Calculated properties

| Compound | Case | Theory | Remark | Initial-state O 1s binding-energy shift (relative to its element's mean in the defect-free film) [eV] | Initial-state O 1s binding-energy shift (relative to the same atom without the defect) [eV] |
|---|---|---|---|---|---|
| am-InGaZnO4 | O atom (bonded to 1 In, 1 Ga and 2 Zn; 3.22 Å from the defect) at an O vacancy (charge +2; the missing O was bonded to 1 In, 1 Ga and 1 Zn; nearest metals In at 2.1 Å, Zn at 2.2 Å, Ga at 2.4 Å, Zn at 2.9 Å and Zn at 3.0 Å) | r2SCAN | not checked against measurements; a learned potential made the glass; without the cell's charged background, about 0.2 eV higher per unit of positive charge; with the core hole its sign may differ | -0.13 | 0.08 |
| amorphous In-Ga oxide (In:Ga = 1:1) | O atom (bonded to 2 In and 2 Ga; 3.55 Å from the defect) at interstitial H (charge +1; as a hydroxyl; nearest metals In at 2.6 Å, In at 2.7 Å, Ga at 2.8 Å, In at 2.8 Å and Ga at 2.9 Å) | r2SCAN | not checked against measurements; a learned potential made the glass; without the cell's charged background, about 0.2 eV higher per unit of positive charge; with the core hole its sign may differ | 1.05 | 0.06 |
| amorphous oxide of In and Ga in the atomic ratio 1:5 | O atom (neighbours Ga at 1.87 Å (which has 4 O), Ga at 1.93 Å (4 O), Ga at 2.01 Å (4 O); 1.69 Å from the defect) at an O vacancy (charge +2; the missing O was bonded to 3 Ga; nearest metals Ga at 1.7 Å, Ga at 2.1 Å, Ga at 2.2 Å, Ga at 2.4 Å and Ga at 3.2 Å) | r2SCAN | not checked against measurements; a learned potential made the glass; without the cell's charged background, about 0.2 eV higher per unit of positive charge; with the core hole its sign may differ | 1.10 | 1.36 |
| amorphous In-Ga-Zn-O (In:Ga:Zn = 1:2:1) | O atom (bonded to 2 In and 1 Ga; 3.38 Å from the defect) at an O vacancy (charge +2; the missing O was bonded to 1 In and 2 Ga; nearest metals In at 1.8 Å, Ga at 1.9 Å, Ga at 2.2 Å, Ga at 3.5 Å and Zn at 3.7 Å) | r2SCAN | not checked against measurements; a learned potential made the glass; includes a lasting rearrangement of the glass; without the cell's charged background, about 0.2 eV higher per unit of positive charge; with the core hole its sign may differ | -0.73 | -0.39 |
| amorphous In-Ga-Zn-O (In:Ga:Zn = 3:2:1) | O atom (bonded to 2 Ga and 1 Zn; 2.49 Å from the defect) at an O vacancy (charge 0; the missing O was bonded to 3 In and 1 Ga; nearest metals In at 1.4 Å, Ga at 2.1 Å, In at 2.3 Å, In at 2.6 Å and Zn at 3.3 Å) | r2SCAN | not checked against measurements; a learned potential made the glass; it may ionize in a larger cell; with the core hole its sign may differ | -0.01 | 0.36 |
| amorphous oxide of In and Ga in the atomic ratio 3:1 | O atom (bonded to 2 In and 1 Ga; to 3 In and 1 Ga without the defect; 3.71 Å from the defect) at interstitial H (charge +1; as a hydroxyl; nearest metals In at 2.4 Å, Ga at 2.6 Å, In at 2.7 Å, In at 2.9 Å and Ga at 3.2 Å) | r2SCAN | not checked against measurements; a learned potential made the glass; without the cell's charged background, about 0.2 eV higher per unit of positive charge; with the core hole its sign may differ | 0.26 | 0.20 |
| amorphous In-Ga-Zn oxide (In:Ga:Zn = 3:1:2) | O atom (bonded to 2 In and 1 Ga; 3.36 Å from the defect) at interstitial H (charge -1; as a hydroxyl; nearest metals Ga at 2.4 Å, In at 2.6 Å, In at 2.7 Å, Zn at 3.3 Å and In at 3.6 Å) | r2SCAN | not checked against measurements; a learned potential made the glass; it may ionize in a larger cell; metals trap two of the electrons, and in HSE06 such forms are almost never as stable as charge +1; without the cell's charged background, about 0.2 eV higher per unit of positive charge; with the core hole its sign may differ | -0.23 | 0.12 |
| amorphous oxide of In and Zn in the atomic ratio 2:1 | O atom (bonded to 2 In and 1 Zn; 2.90 Å from the defect) at an O vacancy (charge 0; the missing O was bonded to 3 In and 1 Zn; nearest metals In at 1.7 Å, Zn at 1.8 Å, In at 2.2 Å, In at 3.0 Å and In at 3.3 Å) | r2SCAN | not checked against measurements; a learned potential made the glass; it may ionize in a larger cell; with the core hole its sign may differ | 0.30 | 0.23 |
| amorphous In-Ga-Zn-O (In:Ga:Zn = 5:1:3) | O atom (bonded to 2 In, 1 Ga and 1 Zn; to 2 In and 1 Ga without the defect; 2.87 Å from the defect) at an O vacancy holding two H (charge 0; as two H on metals; the missing O was bonded to 3 In and 1 Ga; nearest metals Ga at 1.9 Å, In at 2.3 Å, In at 2.3 Å, In at 2.4 Å and In at 3.5 Å) | r2SCAN | not checked against measurements; a learned potential made the glass; with the core hole its sign may differ | -0.48 | -0.18 |
| amorphous In-Ga-Zn-O (In:Ga:Zn = 1:1:4) | O atom (bonded to 4 Zn; 3.19 Å from the defect) at an O vacancy (charge 0; the missing O was bonded to 2 Ga and 1 Zn; nearest metals Ga at 1.4 Å, Ga at 1.6 Å, Zn at 1.7 Å, Ga at 3.1 Å and Ga at 3.5 Å) | r2SCAN | not checked against measurements; a learned potential made the glass; with the core hole its sign may differ | 0.25 | 0.25 |
| amorphous oxide of In and Zn in the atomic ratio 1:3 | O atom (bonded to 1 In and 3 Zn; 3.43 Å from the defect) at interstitial H (charge -1; as a hydroxyl; nearest metals Zn at 2.0 Å, Zn at 2.2 Å, Zn at 2.6 Å, In at 2.6 Å and Zn at 2.7 Å) | r2SCAN | not checked against measurements; a learned potential made the glass; it may ionize in a larger cell; metals trap two of the electrons, and in HSE06 such forms are almost never as stable as charge +1; without the cell's charged background, about 0.2 eV higher per unit of positive charge; with the core hole its sign may differ | 0.20 | -0.26 |
| amorphous In-Ga-Zn-O (In:Ga:Zn = 2:1:1) | O atom (bonded to 2 In, 1 Ga and 1 Zn; 2.56 Å from the defect) at an O vacancy holding one H (charge +1; as H on metal; the missing O was bonded to 2 In and 2 Zn; nearest metals Zn at 1.8 Å, Zn at 2.0 Å, In at 2.3 Å, In at 2.6 Å and Ga at 3.4 Å) | r2SCAN | not checked against measurements; a learned potential made the glass; without the cell's charged background, about 0.2 eV higher per unit of positive charge; with the core hole its sign may differ | 0.62 | 0.36 |
| amorphous oxide of In and Zn in the atomic ratio 1:1 | O atom (bonded to 3 In and 1 Zn; 2.92 Å from the defect) at an O vacancy holding one H (charge +1; as H on metal; the missing O was bonded to 3 In and 1 Zn; nearest metals Zn at 2.0 Å, In at 2.2 Å, In at 2.2 Å, In at 2.7 Å and Zn at 3.3 Å) | r2SCAN | not checked against measurements; a learned potential made the glass; without the cell's charged background, about 0.2 eV higher per unit of positive charge; with the core hole its sign may differ | 0.30 | 0.31 |
| amorphous Ga-Zn oxide (Ga:Zn = 1:2) | O atom (bonded to 1 Ga and 3 Zn; 3.01 Å from the defect) at an O vacancy (charge 0; the missing O was bonded to 1 Ga and 2 Zn; nearest metals Ga at 1.5 Å, Zn at 1.6 Å, Zn at 2.0 Å, Ga at 3.1 Å and Zn at 3.6 Å) | r2SCAN | not checked against measurements; a learned potential made the glass; with the core hole its sign may differ | -0.02 | 0.06 |
| amorphous In-Ga-Zn-O (In:Ga:Zn = 1:3:2) | O atom (bonded to 2 Ga and 1 Zn; 3.41 Å from the defect) at interstitial H (charge -1; as a hydroxyl; nearest metals Zn at 2.2 Å, Ga at 2.5 Å, Ga at 2.7 Å, In at 2.8 Å and Ga at 3.0 Å) | r2SCAN | not checked against measurements; a learned potential made the glass; it may ionize in a larger cell; metals trap two of the electrons, and in HSE06 such forms are almost never as stable as charge +1; includes a lasting rearrangement of the glass; without the cell's charged background, about 0.2 eV higher per unit of positive charge; with the core hole its sign may differ | -0.26 | 0.19 |
| am-Ga2O3 | O atom (bonded to 3 Ga; 2.77 Å from the defect) (the lower in shift of 2 such) at an O vacancy holding one H (charge +1; as H on metal; the missing O was bonded to 4 Ga; nearest metals Ga at 1.8 Å, Ga at 2.1 Å, Ga at 2.2 Å, Ga at 2.3 Å and Ga at 3.4 Å) | r2SCAN | not checked against measurements; a learned potential made the glass; without the cell's charged background, about 0.2 eV higher per unit of positive charge; with the core hole its sign may differ | 0.04 | -0.02 |